Computed values

formula, space group, theory, remark, enthalpy of formation [eV/atom]
Pt2MgGa, "P4/mmm, No. 123", PET-OMAD-S (machine-learned potential), -, -0.7
ScHfC2, "P63/mmc, No. 194", MACE-MPA-0 (machine-learned potential), -, -0.6
HgZn2S3, "R3m, No. 160", DFT-LDA, doubtful: it includes the strain energy of another functional's geometry, -0.6
Ta4NbW, "Amm2, No. 38", HSE, -, 0.0
Pt7Pd, Fm-3m, GGA-PBEsol, -, 0.0
MgHg3Te4, "P3m1, No. 156", BLYP, -, -0.5
LaAu4In, F-43m, MACE-MPA-0 (machine-learned potential), -, -0.5
Zr3HfCN3, Amm2, r2SCAN+SOC, -, -1.8
YSbO2S, "P3m1, No. 156", GGA-PBEsol, -, -2.1
Hf3Zr2TiSn2, "Fmmm, No. 69", r2SCAN+SOC, -, -0.3
RuRh3, Cmmm, TPSS, -, 0.0
Li2CdI4, "I-42m, No. 121", r²SCAN, -, -1.2